First-principles data

## CuGa2AsS2 (space group I-4m2)
r²SCAN results
density: 4.74 g/cm³
energy relative to the most stable decomposition products: 39 meV/atom
cohesive energy per atom: 3.65 eV per atom

## YbRu (space group Pm-3m)
r²SCAN results
density: 12.32 g/cm³
energy relative to the most stable decomposition products: 141 meV/atom
cohesive energy per atom: 4.20 eV per atom
electronic density of states at the Fermi level N(E_F): 1.53 per eV per atom

## Ti2NiSi2 (space group Immm)
r²SCAN results
density: 5.07 g/cm³
energy relative to the most stable decomposition products: 53 meV/atom
cohesive energy per atom: 5.46 eV per atom
electronic density of states at the Fermi level N(E_F): 0.77 per eV per atom

## Bi2SnSe4 (space group R3m)
r²SCAN+rVV10 results
density: 7.03 g/cm³
energy relative to the most stable decomposition products: 29 meV/atom
cohesive energy per atom: 3.19 eV per atom
electronic density of states at the Fermi level N(E_F): 0.01 per eV per atom